## Cu2NiTi in P4/nmm
MACE-MPA-0 (machine-learned potential) results
remark: without LO-TO splitting
top zone-centre optical mode: 267 cm⁻¹